Cr2UO6 [No. 162]
functional: r2SCAN+U
calculated least direct gap: 1.46 eV

Th2OsN4 [No. 139]
functional: r2SCAN
calculated band gap: 0.00 eV

GaAlO3 [No. 155]
functional: AFQMC on the volume (with the RPA's size correction and r2SCAN's curve)
volume by AFQMC: 9.12 Å³ per atom
bulk modulus by AFQMC: 246 GPa

thorium oxytelluride (ThOTe) [No. 129]
functional: r2SCAN+rVV10
density: 9.58 g/cm³
energy above competing phases: -97 meV/atom
cohesive energy: 6.86 eV/atom
expt.: density 9.72 g/cm³ (PbFCl type, X-ray density, X-ray diffraction)

Fe2CrO3F3 [No. 148]
functional: r2SCAN+U
formation energy: -2.23 eV/atom

Cu3Hg2S2Cl3 [No. 44]
functional: r2SCAN+rVV10
density: 5.87 g/cm³
energy above competing phases: 94 meV/atom
cohesive energy: 2.85 eV/atom

KRh4As3 [P4/mmm]
functional: r2SCAN
net magnetic moment: 0.00 μB/atom

V2OF2 [No. 15]
functional: r2SCAN+U+rVV10
volume: 11.7 Å³/atom

Ta5Os2B4 [Immm]
functional: PBE
volume: 12.5 Å³/atom

Cs2ReO2F4 [No. 12]
functional: r2SCAN
volume: 18.9 Å³/atom

Gd3MgH8 [No. 221]
functional: r2SCAN
net magnetic moment: 1.86 μB/atom

Ra2Ba3Br10 [No. 71]
functional: HSE06
calculated band gap: 5.65 eV

EuBeCl4 [I41/a]
functional: r2SCAN
net magnetic moment: 1.17 μB/atom

RbPbSb [No. 115]
functional: r2SCAN+rVV10
net magnetic moment: 0.00 μB/atom

LiNiS2 [I-42d]
functional: r2SCAN
net magnetic moment: 0.00 μB/atom

LuBi(BO3)2 [No. 11]
functional: r2SCAN
volume: 11.0 Å³/atom

SrLa4PtSi4 [No. 63]
functional: r2SCAN
largest atomic moment: 0.17 μB
magnetisation: 0.00 T
size of the spin polarisation at Fermi level: 0.0 %
lead of parallel spins over the best other order: -9 meV per magnetic atom

SmAgSb2 [No. 129]
functional: r2SCAN
remark: 4f moments left out
net magnetic moment: 0.00 μB/atom

Rb2SiCl6 [No. 225]
functional: HSE06
calculated least direct gap: 4.42 eV

potassium tetrafluoromanganate(III) (KMnF4) [No. 2]
functional: r2SCAN+U+rVV10
density: 3.52 g/cm³
energy above competing phases: 62 meV/atom

BaH2 [P42/mnm], start: HSE06
functional: derived from G0W0@HSE06
widening of HSE06's gap by G0W0: 1.70 eV

Cs2MnI6 [Fm-3m]
functional: PBE
density: 4.47 g/cm³
energy above competing phases: 9 meV/atom
cohesive energy: 2.35 eV/atom

Rb2AuRhBr6 [No. 225]
functional: r2SCAN+rVV10
formation energy: -0.99 eV/atom

PtRh2O4 [Pmmn]
functional: r2SCAN
formation energy: -0.70 eV/atom